DFT results

Crystal; Space group; System; Functional; Remark; Result
Nb2Ti2CN3; P4mm, #99; substitutional oxygen impurity at the nitrogen site (site 3 of 3), 1-in-12 replacement; HSE06; -; density of electronic states g(E) within roughly 0.4 eV on either side of the Fermi level 0.347 states/eV per atom
Ba2Au3Zn4Al; P-4m2; neutral Al vacancy, 40-atom cell; r2SCAN; -; density of electronic states g(E) within roughly 0.4 eV on either side of the Fermi level 0.477 states/eV per atom
(001)-oriented IrNa2O4 surface; C2/m, #12; 15.7 Å thick film; PBEsol; doubtful; surface formation energy 0.4 J/m^2
Fe2PtNi6; C2/m; -; r2SCAN; -; "density of electronic states g(E) within roughly 0.4 eV on either side of the Fermi level 0.826 states/eV per atom; electron spin polarization in an energy window around E_F -65.69 %; highest spin moment of any atom 3.137 μB"
InAuPdLa; R3m, #160; substitutional cadmium impurity at the gold site, 1-in-8 replacement; PBEsol; -; density of electronic states g(E) within roughly 0.4 eV on either side of the Fermi level 0.549 states/eV per atom
NiB; Cmcm, #63; substitutional tin impurity at the nickel site, 1-in-12 replacement; r2SCAN+rVV10; -; density of electronic states g(E) within roughly 0.4 eV on either side of the Fermi level 0.400 states/eV per atom
(010)-oriented Zn2CdTe3 surface; Imm2, #44; 6.6 Å thick film; PBEsol; -; ionization potential (IP) 5.2 eV
Sn2GeSiO8; Imm2; (100) surface, 9.7 Å film; HSEsol; doubtful: it includes the strain energy of another functional's geometry; surface formation energy 1.1 J/m^2